DFT results

Crystal, Symmetry, System, Functional, Strain energy per atom [meV/atom], Mean in-plane normal stress in the tension-positive convention [GPa]
NaNO2, Imm2, "+1% biaxial strain in the (010) plane, other dimensions held", MACE-MPA-0 (machine-learned potential), 0.435, 0.476